LaY (P3m1)
functional: DFT (r2SCAN)
remark: doubtful
⟨v_F⟩: 2.295 10⁵ m/s

Ba2ZrSnO6 (P4/mmm)
functional: MACE-MPA-0 (machine-learned potential)
mean atomic volume: 15.0 Å3/atom

W3MoGe3Si5 (P4mm), -1.2% equibiaxial strain in (001)
functional: DFT (PBEsol)
strain component in the direction normal to (001): 0.572 %

tetragonal lead monoxide
functional: r2SCAN+rVV10
remark: doubtful: it includes the strain energy of another functional's geometry
energy per atom referenced to the Pbcm structure: -4.41 meV/atom

MgCd2PbO4 (Amm2)
functional: MACE-MPA-0 (machine-learned potential)
remark: without LO-TO splitting
highest optical phonon frequency at Γ: 471 cm-1

Cd6Hg2S3Se5 (R3m)
functional: DFT (PBEsol)
mean atomic volume: 21.5 Å3/atom

AlBN2 (R3m), +1% biaxial strain in the (0001) plane
functional: DFT (r2SCAN)
remark: without LO-TO splitting
highest optical phonon frequency at Γ: 1023 cm-1

Mn2SbBr (P3m1)
functional: hybrid DFT (HSE06)
remark: doubtful: differences from other cells or methods may come from unequal k-meshes, smearings or other settings
maximum atom-resolved spin moment: 4.173 Bohr magnetons